Calculated properties

We ran DFT-HSE06 on F on C's site next to Ge on Si's site in 4H-SiC (space group P63mc) and found that its M_tot (q = +3) is 0 μ_B, its M_tot (q = +1) is 0 μ_B, its M_tot (q = 0) is 1 μ_B and its M_tot (q = -1) is 0 μ_B.